| Crystal | Symmetry | Case | Functional | Result |
|---|---|---|---|---|
| AlB2-type ZrB2 | P6/mmm | (10-11) surface, 12.9 Å film | DFT-r2SCAN | calculated band gap 0.00 eV |
| Pd₂Au₄In₃ | - | film, in (001) orientation,, ≈8-Å-thick layer with the outermost In substituted by Ga, indices in the ordered crystal's lattice basis | WC | work function 4.75 eV |
| cubic Fr₂TlAlF₆ | Fm3̄m, no. 225 | germanium substituting for aluminum, 1 out of 4 | DFT-PBEsol | calculated widest gap near the Fermi level 3.058 eV; calculated gap between filled and empty levels 0.000 eV |
| tetragonal Mg₆AgAl (100) | I4/mmm, no. 139 | d_slab = 6.7 Å | DFT-PBEsol | work function 3.63 eV |